First-principles data

Formula & Space group & Method & Remark & Enthalpy of mixing ΔH$_{mix}$ from the P4/mmm end members Zr$_2$MnRh and Zr$_2$FeRh [meV/atom] \\
\hline
Zr$_6$Mn$_2$FeRh$_3$ & Cmmm, #65 & r²SCAN & doubtful: a missing or small moment may come from starting with too little spin, or none & 20.85 \\